Relaxed structures from a DFT study of a Si vacancy near the interface of SiO2 on Si(111)

They can include metastable forms and reference structures, such as a clean host or a free molecule. Learned potentials proposed many of the starting structures, and made any amorphous part.

A periodic cell (H6O85Si181, charge -1, net moment 1 μB), relaxed in HSE06:
272
Lattice="11.5491 0 0 0 13.3358 0 -0.2515 0.7446 30.4363" pbc="T T T"
Si 7.57 0.213 0.648
Si 9.536 3.621 0.575
Si 11.429 0.292 0.707
Si 0.023 6.901 0.715
Si 3.747 6.934 0.709
Si 5.589 10.333 0.711
Si 9.58 10.257 0.678
Si 3.763 0.405 0.797
Si 1.95 3.464 0.758
Si 5.662 3.602 0.841
Si 7.619 6.852 0.826
Si 1.837 10.285 0.751
Si 7.634 2.468 1.415
Si 7.578 9.168 1.362
Si 11.451 2.515 1.463
Si 1.888 5.732 1.492
Si 9.604 5.809 1.492
Si 3.733 9.146 1.537
Si 11.48 9.132 1.509
Si 1.833 12.532 1.458
Si 5.648 12.527 1.526
Si 9.515 12.482 1.46
Si 5.653 5.829 1.572
Si 3.807 2.51 1.779
Si 7.624 2.486 3.807
Si 11.448 2.511 3.843
Si 7.594 9.173 3.775
Si 1.824 12.515 3.83
Si 9.518 12.5 3.826
Si 1.851 5.79 3.866
Si 5.666 5.838 3.912
Si 9.565 5.818 3.853
Si 11.455 9.146 3.867
Si 3.746 9.152 3.891
Si 5.665 12.514 3.88
Si 3.769 2.505 4.07
Si 9.529 1.385 4.637
Si 7.617 4.714 4.618
Si 9.507 8.052 4.626
Si 3.735 11.393 4.647
Si 7.597 11.386 4.625
Si 11.445 11.39 4.613
Si 1.799 1.38 4.684
Si 5.721 1.383 4.704
Si 11.464 4.713 4.677
Si 1.822 8.019 4.665
Si 5.69 8.067 4.659
Si 3.76 4.74 4.75
Si 1.801 1.384 7.04
Si 9.518 1.398 7.006
Si 7.609 4.728 6.985
Si 11.445 4.724 7.033
Si 1.814 8.027 7.035
Si 5.685 8.063 7.021
Si 9.506 8.056 7.004
Si 3.739 11.397 7.005
Si 7.601 11.404 6.997
Si 11.436 11.398 6.974
Si 5.701 1.391 7.051
Si 3.756 4.735 7.084
Si 3.747 0.285 7.806
Si 7.612 0.285 7.839
Si 11.422 0.27 7.811
Si 1.815 3.613 7.819
Si 5.7 3.621 7.815
Si 9.511 3.62 7.808
Si 7.594 6.937 7.826
Si 11.415 6.94 7.838
Si 3.762 6.954 7.846
Si 1.801 10.273 7.754
Si 5.674 10.292 7.779
Si 9.519 10.286 7.785
Si 1.79 10.274 10.1
Si 5.676 10.294 10.13
Si 9.519 10.302 10.149
Si 3.743 0.295 10.171
Si 7.597 0.328 10.208
Si 11.413 0.281 10.17
Si 1.809 3.621 10.166
Si 5.712 3.628 10.169
Si 9.49 3.638 10.17
Si 3.769 6.939 10.207
Si 7.59 6.937 10.204
Si 11.386 6.929 10.218
Si 3.764 2.546 10.917
Si 11.411 2.519 10.923
Si 1.806 5.847 10.943
Si 3.725 9.193 10.871
Si 7.6 9.188 10.928
Si 11.427 9.172 10.948
Si 1.8 12.488 10.897
Si 5.676 12.506 10.932
Si 5.689 5.809 11.049
Si 9.488 12.514 10.989
Si 7.606 2.552 11.066
Si 9.46 5.811 11.091
Si 3.7 9.216 13.198
Si 1.788 12.493 13.242
Si 11.405 2.534 13.267
Si 3.785 2.575 13.262
Si 1.773 5.847 13.292
Si 7.607 9.195 13.283
Si 11.422 9.186 13.311
Si 5.669 12.5 13.283
Si 5.661 5.815 13.445
Si 9.461 12.548 13.359
Si 7.579 2.7 13.468
Si 9.32 5.776 13.509
Si 1.837 1.421 13.844
Si 5.618 8.113 13.906
Si 5.697 1.401 13.99
Si 1.828 8.075 14.045
Si 3.723 11.404 14.026
Si 9.487 1.458 14.135
Si 11.383 4.753 14.057
Si 9.506 8.049 14.095
Si 11.389 11.419 14.076
Si 3.667 4.779 14.186
Si 7.556 11.385 14.177
Si 7.34 4.856 14.888
Si 1.913 1.377 16.124
Si 5.703 8.113 16.197
Si 5.71 1.415 16.311
Si 0.019 4.743 16.389
Si 1.903 8.068 16.398
Si 3.736 11.385 16.372
Si 11.366 11.383 16.431
Si 9.591 1.437 16.513
Si 9.495 7.977 16.454
Si 3.8 4.756 16.598
Si 7.547 11.368 16.592
Si 5.935 3.715 16.75
Si 7.498 6.705 16.731
Si 3.793 13.626 17.024
Si -0.031 6.969 17.145
Si 1.773 10.305 17.092
Si 0.056 13.65 17.064
Si 1.856 3.473 17.169
Si 7.6 13.673 17.177
Si 9.725 3.674 17.322
Si 3.901 7.078 17.263
Si 5.568 10.194 17.253
Si 9.477 10.172 17.288
O 6.435 3.883 18.347
O 7.018 6.371 18.315
H 3.74 13.658 18.502
O 0.524 0.486 18.648
O 1.588 2.998 18.75
O 1.672 10.341 18.729
O 7.433 0.52 18.811
O 4.201 7.46 18.872
O 5.287 9.88 18.873
O 9.543 9.968 18.938
O 9.964 3.816 18.962
Si 6.712 5.143 19.337
Si 1.213 1.641 19.544
Si 0.273 6.838 19.456
H 1.384 5.898 19.733
Si 4.591 8.74 19.814
O 10.438 6.218 20.099
O 0.675 8.293 20.106
Si 1.672 9.577 20.139
O 8.014 11.689 20.14
Si 9.636 4.807 20.209
O 8.038 4.979 20.236
Si 8.05 13.296 20.173
O 2.534 1.048 20.267
O 5.486 5.29 20.441
Si 8.936 10.387 20.367
O 9.553 13.829 20.374
O 3.203 9.209 20.497
O 0.161 1.928 20.735
O 5.587 8.469 21.089
O 8.036 9.241 21.055
O 1.183 10.641 21.244
Si 10.683 0.9 21.441
O 10.114 10.703 21.404
O 7.225 13.817 21.427
O 4.771 1.327 21.536
O 10.022 4.162 21.623
Si 3.175 1.412 21.689
O -0.109 12.894 21.91
Si 6.754 9.116 22.028
Si -0.071 11.285 22.004
O 2.744 2.911 22.128
Si 5.303 5.432 22.06
Si 6.022 0.817 22.401
O 1.501 6.72 22.479
O 6.705 6.042 22.567
O 4.033 6.332 22.594
O 6.328 10.551 22.636
O 10.113 1.759 22.697
H 0.696 7.091 22.838
Si 10.467 3.335 22.915
O 5.239 4.024 22.863
O 2.655 13.738 22.852
O 0.47 3.537 23.208
O 5.566 12.887 23.257
O 7.144 8.328 23.408
O 6.545 1.897 23.463
Si 2.025 3.379 23.503
Si 2.67 6.284 23.509
O 0.027 10.849 23.544
Si 7.057 6.806 23.932
Si 6.049 11.508 23.895
O 2.581 4.77 24.042
Si 5.983 3.263 24.074
O 9.757 3.916 24.232
Si 2.273 0.678 24.405
O 2.309 2.271 24.643
O 8.45 6.249 24.575
O 7.236 4.009 24.739
O 0.766 13.552 24.689
O 4.833 11.015 24.829
O 2.425 7.128 24.9
Si 0.737 10.563 24.949
O 7.334 11.729 24.872
H 9.87 13.077 24.91
O 5.84 6.543 24.996
O 2.312 10.878 24.956
Si 8.649 4.7 25.065
O 0.625 8.99 25.241
O 4.944 2.995 25.284
O 3.33 13.239 25.353
Si 3.561 11.654 25.593
Si 11.126 13.026 25.652
Si 1.525 7.897 26.014
O 0.016 11.504 26.048
Si 7.551 11.96 26.462
O 9.025 4.625 26.637
Si 5.777 6.254 26.595
Si 5.074 3.28 26.871
O 0.397 7.123 26.922
O 8.954 11.284 26.905
O 7.552 13.524 26.852
O 5.836 4.702 27.028
O 11.001 13.931 26.972
O 7.072 7.032 27.121
O 2.523 8.552 27.112
O 4.414 6.798 27.234
O 3.773 11.447 27.186
O 6.377 11.26 27.291
O 5.899 2.095 27.577
O 3.647 3.342 27.603
O 10.905 3.134 27.776
O 10.662 9.36 27.771
Si 7.269 1.342 27.944
O 1.571 1.812 27.929
O 8.456 2.401 27.867
Si 9.396 3.695 27.91
Si -0.023 1.661 28.047
O 9.508 7.038 28.036
Si 10.949 7.773 28.037
Si 3.79 8.067 27.991
O 4.904 9.225 28.019
Si 5.024 10.83 28.015
Si 9.342 10.252 28.086
O 8.105 9.216 28.234
Si 8.011 7.608 28.265
Si 2.698 2.663 28.709
O 9.235 4.427 29.348
O 7.202 0.758 29.445
O 11.104 1.103 29.499
O 0.015 7.603 29.516
O 3.387 7.679 29.497
O 9.495 11.067 29.467
O 5.06 11.333 29.537
O 3.509 1.601 29.635
O 1.994 3.837 29.597
O 7.33 7.208 29.658
H 1.596 10.99 29.696
H 5.248 4.349 29.796

A periodic cell (H6O85Si181, charge -2), relaxed in HSE06:
272
Lattice="11.5491 0 0 0 13.3358 0 -0.2515 0.7446 30.4363" pbc="T T T"
Si 9.547 3.632 0.56
Si 7.609 0.218 0.662
Si 11.443 0.299 0.708
Si 0.03 6.917 0.734
Si 3.755 6.949 0.74
Si 1.849 10.297 0.744
Si 5.597 10.348 0.692
Si 9.583 10.271 0.68
Si 3.78 0.41 0.803
Si 1.962 3.47 0.754
Si 5.678 3.617 0.841
Si 7.622 6.873 0.86
Si 7.651 2.479 1.412
Si 7.584 9.189 1.369
Si 11.462 2.525 1.454
Si 1.897 5.738 1.496
Si 9.613 5.818 1.492
Si 3.748 9.168 1.535
Si 11.488 9.153 1.503
Si 1.849 12.541 1.461
Si 5.672 12.537 1.516
Si 9.541 12.487 1.485
Si 5.662 5.838 1.593
Si 3.822 2.52 1.774
Si 7.648 2.493 3.802
Si 11.471 2.517 3.834
Si 7.614 9.186 3.775
Si 1.847 12.523 3.833
Si 9.547 12.503 3.843
Si 1.871 5.797 3.862
Si 5.684 5.845 3.925
Si 9.586 5.823 3.85
Si 3.773 9.173 3.88
Si 11.475 9.163 3.855
Si 5.692 12.52 3.87
Si 3.792 2.511 4.063
Si 9.555 1.39 4.632
Si 7.64 4.719 4.615
Si 1.847 8.037 4.632
Si 9.532 8.063 4.613
Si 3.763 11.407 4.648
Si 7.62 11.393 4.631
Si 11.475 11.396 4.628
Si 1.823 1.388 4.682
Si 5.745 1.388 4.692
Si 3.777 4.745 4.747
Si 11.488 4.719 4.669
Si 5.71 8.082 4.652
Si 1.832 1.389 7.037
Si 5.729 1.39 7.036
Si 9.552 1.397 6.996
Si 7.639 4.732 6.977
Si 11.482 4.731 7.019
Si 1.851 8.052 6.987
Si 5.711 8.08 7.007
Si 9.542 8.066 6.987
Si 3.775 11.407 7.005
Si 7.632 11.403 6.999
Si 11.474 11.399 6.987
Si 3.78 4.742 7.074
Si 3.778 0.292 7.807
Si 7.642 0.285 7.825
Si 11.456 0.274 7.813
Si 1.845 3.617 7.816
Si 5.725 3.621 7.789
Si 9.548 3.62 7.783
Si 3.78 6.971 7.806
Si 7.623 6.951 7.793
Si 11.472 6.959 7.79
Si 1.845 10.28 7.762
Si 5.704 10.3 7.792
Si 9.552 10.289 7.789
Si 5.732 3.628 10.134
Si 9.545 3.636 10.133
Si 1.848 10.274 10.112
Si 5.714 10.298 10.147
Si 3.779 0.297 10.174
Si 7.633 0.315 10.188
Si 11.454 0.278 10.171
Si 1.846 3.625 10.162
Si -0.072 6.962 10.153
Si 3.785 6.959 10.152
Si 7.621 6.953 10.157
Si 9.556 10.297 10.155
Si 3.797 2.546 10.917
Si 11.454 2.516 10.922
Si 1.859 5.849 10.944
Si 5.692 5.828 10.947
Si 9.55 5.852 10.933
Si -0.07 9.183 10.948
Si 3.778 9.184 10.905
Si 7.636 9.183 10.94
Si 1.842 12.486 10.906
Si 7.641 2.547 10.992
Si 5.71 12.514 10.953
Si 9.526 12.514 10.986
Si 3.787 9.175 13.246
Si -0.098 2.53 13.268
Si 3.812 2.576 13.265
Si 1.87 5.839 13.307
Si 5.709 5.816 13.303
Si 9.523 5.865 13.281
Si -0.083 9.177 13.311
Si 7.652 9.158 13.297
Si 1.83 12.477 13.254
Si 5.713 12.515 13.313
Si 7.649 2.646 13.369
Si 9.495 12.537 13.356
Si 1.875 1.404 13.859
Si 5.73 1.441 14.015
Si -0.089 4.757 14.043
Si 5.699 8.047 14.002
Si 3.769 11.38 14.039
Si 9.533 1.45 14.138
Si 1.875 8.071 14.059
Si 9.567 8.054 14.134
Si 11.424 11.409 14.08
Si 3.771 4.759 14.22
Si 7.596 11.355 14.169
Si 7.633 4.873 14.289
Si 1.909 1.318 16.144
Si 5.72 1.458 16.342
Si 5.925 7.666 16.288
Si -0.112 4.756 16.39
Si 1.928 8.056 16.412
Si 3.821 11.263 16.384
Si 11.331 11.377 16.437
Si 9.508 1.585 16.516
Si 9.361 7.766 16.471
Si 7.578 11.285 16.572
Si 3.7 4.699 16.673
Si 7.369 5.489 16.785
Si 3.835 13.553 17.01
Si -0.024 13.685 17.045
Si 1.72 3.446 17.138
Si -0.045 7.007 17.108
Si 1.771 10.301 17.067
Si 7.597 13.634 17.13
Si 5.791 3.691 17.187
Si 5.675 9.924 17.197
Si 9.484 10.018 17.235
Si 9.374 3.986 17.26
Si 3.9 7.022 17.273
O 6.949 5.981 18.43
H 3.785 13.602 18.489
O 0.477 0.478 18.631
O 1.476 3.005 18.735
O 1.598 10.291 18.707
O 7.41 0.468 18.767
O 5.331 9.765 18.836
O 6.052 3.59 18.852
O 9.75 3.976 18.898
O 4.162 7.401 18.902
O 9.535 9.879 18.908
Si 0.105 6.833 19.442
Si 1.154 1.638 19.528
Si 6.552 4.943 19.613
H 1.098 5.799 19.843
Si 4.58 8.693 19.808
O 10.2 6.332 20.059
Si 1.645 9.557 20.123
O 8.005 11.636 20.081
Si 8.017 13.241 20.126
O 2.503 1.086 20.239
Si 9.498 4.861 20.229
O 0.705 8.213 20.177
Si 8.922 10.331 20.322
O 9.512 13.786 20.343
O 7.901 4.823 20.517
O 3.188 9.214 20.466
O 5.324 5.301 20.648
O 0.114 1.892 20.737
O 5.542 8.474 21.127
O 8.002 9.22 21.05
O 1.153 10.633 21.222
Si 10.614 0.881 21.426
O 10.091 10.665 21.371
O 7.168 13.743 21.377
O 4.741 1.358 21.524
O 10.16 4.206 21.543
Si 3.144 1.452 21.66
H 1.408 7.201 21.796
O 11.362 12.877 21.933
Si 6.725 9.138 22.03
Si -0.11 11.263 21.987
O 2.713 2.951 22.11
Si 5.192 5.478 22.244
Si 6.011 0.847 22.36
O 9.986 1.781 22.629
O 6.32 10.6 22.609
O 6.625 6.069 22.674
O 3.943 6.418 22.728
O 1.32 6.854 22.687
O 2.628 13.77 22.824
Si 10.43 3.339 22.854
O 5.108 4.091 23.08
O 6.58 1.981 23.347
O 0.419 3.362 23.258
O 5.568 12.958 23.29
O 7.111 8.381 23.434
Si 1.985 3.376 23.497
O 0.008 10.83 23.53
Si 2.549 6.34 23.582
Si 6.042 11.549 23.874
O 2.415 4.807 24.037
Si 7.021 6.872 23.994
Si 5.99 3.248 24.127
O 9.702 3.987 24.134
Si 2.281 0.707 24.385
O 2.382 2.294 24.635
O 8.408 6.298 24.628
O 0.764 13.615 24.683
O 7.227 4.02 24.791
O 4.826 11.034 24.8
Si 0.719 10.572 24.939
O 2.3 10.88 24.93
O 7.326 11.752 24.861
H 9.868 13.119 24.891
O 2.399 7.121 25.011
Si 8.642 4.737 25.051
O 5.803 6.628 25.061
O 0.594 9.023 25.309
O 3.318 13.24 25.33
O 5.04 2.822 25.365
Si 3.548 11.656 25.565
Si 11.126 13.065 25.631
O 0.013 11.545 26.022
Si 1.479 7.918 26.07
Si 7.532 11.979 26.451
O 9.079 4.635 26.61
Si 5.741 6.265 26.637
O 7.513 13.543 26.849
Si 5.094 3.245 26.92
O 8.933 11.306 26.906
O 5.796 4.7 27.018
O 0.352 7.131 26.962
O 10.986 13.95 26.966
O 7.05 7.005 27.18
O 2.478 8.567 27.177
O 3.759 11.449 27.162
O 4.383 6.793 27.298
O 6.359 11.263 27.269
O 3.642 3.316 27.6
O 5.921 2.132 27.734
O 8.49 2.404 27.821
O 10.933 3.146 27.795
O 10.631 9.379 27.795
O 1.573 1.788 27.943
Si 9.421 3.706 27.89
Si 7.303 1.35 27.969
Si 3.763 8.081 28.022
O 4.885 9.234 28.019
Si 5.007 10.839 27.997
Si -0.023 1.66 28.052
O 9.482 7.056 28.097
Si 10.919 7.794 28.071
Si 9.309 10.274 28.089
O 8.072 9.235 28.233
Si 7.984 7.626 28.299
Si 2.698 2.649 28.713
O 9.232 4.427 29.333
O 7.313 0.741 29.461
O 11.097 1.095 29.501
O 0.013 7.633 29.538
O 3.383 7.706 29.535
O 9.463 11.093 29.468
O 5.058 11.351 29.519
O 3.515 1.593 29.64
O 2.001 3.832 29.595
O 7.301 7.244 29.694
H 1.612 11.008 29.689
H 5.265 4.376 29.797

A periodic cell (H6O85Si181), relaxed in HSE06:
272
Lattice="11.5491 0 0 0 13.3358 0 -0.2515 0.7446 30.4363" pbc="T T T"
Si 9.528 3.609 0.572
Si 7.575 0.197 0.657
Si 11.423 0.276 0.707
Si 0.011 6.888 0.717
Si 3.735 6.922 0.716
Si 9.57 10.245 0.681
Si 1.828 10.268 0.748
Si 5.581 10.317 0.71
Si 3.757 0.386 0.796
Si 1.941 3.447 0.755
Si 5.654 3.585 0.838
Si 7.608 6.839 0.83
Si 7.628 2.454 1.413
Si 7.569 9.153 1.36
Si 11.442 2.499 1.458
Si 1.876 5.715 1.485
Si 9.593 5.795 1.489
Si 3.724 9.133 1.538
Si 11.47 9.119 1.505
Si 1.827 12.514 1.456
Si 5.644 12.51 1.52
Si 9.515 12.465 1.471
Si 5.643 5.812 1.568
Si 3.798 2.492 1.773
Si 7.616 2.465 3.801
Si 11.44 2.49 3.836
Si 9.555 5.798 3.846
Si 7.584 9.15 3.767
Si 1.817 12.491 3.829
Si 9.515 12.477 3.834
Si 1.838 5.771 3.855
Si 5.654 5.817 3.906
Si 3.733 9.132 3.89
Si 11.442 9.129 3.859
Si 5.657 12.488 3.873
Si 3.759 2.482 4.061
Si 9.523 1.363 4.631
Si 7.607 4.693 4.606
Si 5.679 8.046 4.649
Si 9.497 8.032 4.615
Si 3.726 11.369 4.646
Si 7.59 11.36 4.617
Si 11.441 11.366 4.62
Si 1.79 1.357 4.676
Si 5.711 1.358 4.687
Si 3.745 4.719 4.732
Si 11.454 4.693 4.664
Si 1.804 7.999 4.654
Si 1.792 1.356 7.031
Si 5.689 1.356 7.03
Si 9.513 1.37 6.997
Si 7.598 4.703 6.97
Si 11.437 4.701 7.017
Si 1.789 8.006 7.021
Si 5.672 8.04 7.008
Si 9.494 8.034 6.991
Si 3.731 11.365 7.006
Si 7.595 11.365 6.984
Si 11.434 11.368 6.982
Si 3.737 4.713 7.061
Si 7.603 0.246 7.804
Si 11.416 0.243 7.807
Si 3.737 0.255 7.795
Si 1.802 3.586 7.802
Si 5.681 3.591 7.771
Si 9.505 3.596 7.784
Si 3.737 6.936 7.807
Si 7.583 6.914 7.806
Si 11.393 6.913 7.833
Si 1.798 10.241 7.77
Si 5.668 10.262 7.78
Si 9.514 10.258 7.786
Si 1.796 3.595 10.148
Si 5.678 3.595 10.112
Si 9.492 3.605 10.142
Si 1.795 10.233 10.124
Si 5.676 10.258 10.133
Si 11.411 0.249 10.165
Si 3.733 0.257 10.159
Si 7.589 0.262 10.162
Si 3.728 6.926 10.155
Si 7.569 6.915 10.18
Si 11.362 6.902 10.219
Si 9.517 10.27 10.154
Si 3.747 2.51 10.89
Si 7.586 2.495 10.936
Si 11.407 2.487 10.914
Si 1.787 5.822 10.92
Si 5.639 5.789 10.944
Si 3.74 9.154 10.899
Si 7.601 9.154 10.939
Si 1.795 12.453 10.9
Si 5.667 12.471 10.928
Si 11.42 9.139 10.966
Si 9.485 12.487 10.984
Si 9.423 5.772 11.077
Si 3.761 2.539 13.231
Si 3.747 9.147 13.239
Si 1.788 12.44 13.244
Si 7.567 2.508 13.294
Si 11.408 2.5 13.258
Si 1.749 5.837 13.265
Si 5.597 5.766 13.304
Si 11.414 9.135 13.334
Si 7.616 9.151 13.3
Si 5.663 12.447 13.282
Si 9.459 12.516 13.356
Si 9.323 5.718 13.509
Si 1.833 1.374 13.843
Si 5.66 1.352 13.975
Si 5.675 8.016 13.97
Si 3.729 11.351 14.035
Si 9.494 1.433 14.136
Si 3.636 4.748 14.142
Si 11.394 4.715 14.067
Si 9.492 7.99 14.149
Si 1.841 8.052 14.056
Si 11.381 11.385 14.085
Si 7.563 11.352 14.183
Si 7.296 4.576 14.44
Si 1.944 1.373 16.123
Si 5.76 1.488 16.293
Si 5.913 7.892 16.271
Si 0.048 4.795 16.392
Si 1.992 8.141 16.401
Si 3.83 11.363 16.377
Si 11.383 11.474 16.439
Si 9.528 1.655 16.514
Si 9.631 8.007 16.512
Si 3.792 4.799 16.553
Si 7.592 11.384 16.593
Si 5.966 3.835 16.711
Si 3.859 13.643 17.02
Si 0.018 0.444 17.057
Si 1.814 10.388 17.101
Si 1.874 3.471 17.165
Si 7.821 6.6 17.161
Si 0.108 7.01 17.185
Si 5.676 10.092 17.242
Si 7.63 13.725 17.171
Si 9.563 4.063 17.294
Si 3.965 7.094 17.28
Si 9.534 10.222 17.31
O 6.457 4.101 18.289
H 3.803 13.681 18.498
O 0.508 0.545 18.636
O 1.612 3.024 18.746
O 7.17 6.552 18.699
O 1.664 10.378 18.729
O 7.427 0.546 18.8
O 9.928 4.002 18.914
O 4.215 7.438 18.901
O 5.337 9.83 18.853
O 9.57 9.977 18.948
Si 6.727 5.188 19.491
Si 0.236 6.884 19.526
Si 1.216 1.674 19.554
Si 4.608 8.735 19.828
H 1.265 5.889 19.897
O 10.321 6.353 20.089
O 0.676 8.343 20.135
Si 1.679 9.625 20.147
O 8.03 11.704 20.098
Si 9.629 4.881 20.25
Si 8.049 13.31 20.16
O 9.548 0.521 20.35
O 2.533 1.067 20.267
O 8.017 4.841 20.395
Si 8.946 10.405 20.373
O 5.451 5.262 20.513
O 3.215 9.244 20.469
O 0.154 1.959 20.731
O 5.586 8.483 21.112
O 8.038 9.266 21.059
O 1.195 10.702 21.239
Si 10.663 0.938 21.432
O 10.122 10.734 21.405
O 7.211 13.801 21.414
O 4.77 1.34 21.539
O 10.2 4.245 21.596
Si 3.174 1.421 21.698
O -0.134 12.936 21.924
Si 6.759 9.142 22.041
Si -0.068 11.325 22.011
O 2.737 2.919 22.138
Si 5.264 5.439 22.135
Si 6.026 0.83 22.402
O 1.448 6.73 22.53
O 6.67 6.069 22.6
O 3.99 6.348 22.621
O 6.337 10.586 22.626
O 10.055 1.819 22.652
Si 10.486 3.371 22.909
O 5.202 4.04 22.942
H 0.67 7.135 22.912
O 2.654 13.739 22.851
O 0.475 3.454 23.292
O 5.57 12.915 23.279
O 6.577 1.928 23.431
O 7.138 8.356 23.422
Si 2.041 3.364 23.536
Si 2.632 6.291 23.545
O 0.037 10.868 23.542
Si 6.052 11.526 23.9
Si 7.035 6.839 23.961
Si 5.996 3.255 24.107
O 2.559 4.773 24.066
O 9.738 3.992 24.18
Si 2.292 0.673 24.415
O 8.426 6.284 24.603
O 2.378 2.261 24.663
O 0.776 13.575 24.698
O 7.237 4.024 24.761
O 4.837 11.007 24.82
O 2.41 7.135 24.931
O 7.336 11.737 24.876
H 9.881 13.081 24.892
O 5.811 6.57 25.012
Si 0.737 10.567 24.952
O 2.316 10.862 24.953
Si 8.645 4.731 25.071
O 0.608 8.996 25.247
O 4.984 2.928 25.321
O 3.339 13.219 25.353
Si 3.565 11.635 25.592
Si 11.13 13.036 25.648
Si 1.505 7.909 26.035
O 0.023 11.517 26.046
Si 7.546 11.963 26.469
O 9.049 4.628 26.631
Si 5.751 6.256 26.609
Si 5.078 3.264 26.9
O 0.378 7.125 26.929
O 8.95 11.29 26.911
O 7.532 13.528 26.855
O 5.816 4.701 27.027
O 10.981 13.936 26.969
O 7.049 7.029 27.132
O 2.502 8.563 27.132
O 4.385 6.789 27.249
O 3.771 11.427 27.184
O 6.373 11.252 27.29
O 5.902 2.106 27.648
O 3.638 3.326 27.606
O 10.912 3.132 27.792
O 10.649 9.361 27.779
O 1.565 1.79 27.929
O 8.463 2.4 27.852
Si 9.402 3.694 27.908
Si 7.278 1.34 27.959
O 9.489 7.038 28.04
Si 10.929 7.772 28.043
Si 3.772 8.066 28.001
O 4.9 9.211 28.024
Si 5.022 10.816 28.016
Si -0.03 1.653 28.051
Si 9.328 10.254 28.09
O 8.09 9.218 28.237
Si 7.993 7.609 28.27
Si 2.689 2.643 28.709
O 9.225 4.422 29.348
O 7.241 0.741 29.456
O 11.095 1.086 29.501
O -0.002 7.596 29.52
O 3.37 7.679 29.507
O 9.48 11.066 29.473
O 5.055 11.32 29.538
O 3.5 1.58 29.636
O 1.984 3.817 29.597
O 7.315 7.205 29.662
H 1.589 10.972 29.693
H 5.242 4.332 29.795
